DFT results

With r²SCAN, we obtain for CeRh2As2 (P4/nmm) a states at the Fermi level per eV per atom of its element (Ce 5d) of 0.37, a states at the Fermi level per eV per atom of its element (Ce 4f) of 0.98, a states at the Fermi level per eV per atom of its element (Rh 4d) of 0.49, a states at the Fermi level per eV per atom of its element (As 4s) of 0.031 and a states at the Fermi level per eV per atom of its element (As 4p) of 0.26. Calculations on VFe₂Ni₉ intermetallic (P4/mmm) with r²SCAN yield a states at the Fermi level per eV per atom of its element (V 3d) of 0.61, a states at the Fermi level per eV per atom of its element (Fe 3d) of 0.26 and a states at the Fermi level per eV per atom of its element (Ni 3d) of 0.50.